orthorhombic Ni4Zn3Ga intermetallic (Pmma), neutral Ga-site vacancy (V(Ga)), 32 atoms per supercell, pure elements as reference
functional: LDA
remark: doubtful: it includes the strain energy of another functional's geometry
defect formation energy: 2.90 eV

tetragonal magnesium aluminum selenide (MgAl2Se4) (P-42m), neutral Se-on-Mg antisite (Se(Mg)), 28 atoms per supercell, pure elements as reference
functional: PBEsol
defect formation energy: 3.68 eV